Computed values

* α-cristobalite SiO2(101) with 4.9 single silanols per nm², band of the O-H stretch of OH bonded to Hf (the highest in wavenumber of 3 such; one mode per cell) at the reacting site before the step Hf-O-H* + Ti(OMe)4 → Hf-O-Ti(OMe)3* + MeOH (earlier: HfCl4 binds at O-H and loses Cl as HCl, then H2O replaces the grafted group's Cl with OH, releasing HCl (three times)), 1.6 nm² cell: r2SCAN+rVV10 (remark: not checked against measurements) infrared intensity (per cell, field normal to the surface) 100 km/mol